Computed values

Task: estimate the rev-vdW-DF2 result for Hf3TiS8 (P-3m1).
Answer: energy relative to the composition-weighted average of HfS2 and TiS2 in their P-3m1 forms 9.265 meV/atom

Q: What does PBE+D3(BJ) give for HfTiS4 (#10)?
A: The energy relative to the composition-weighted average of HfS2 and TiS2 in their P-3m1 forms is 20.40 meV/atom.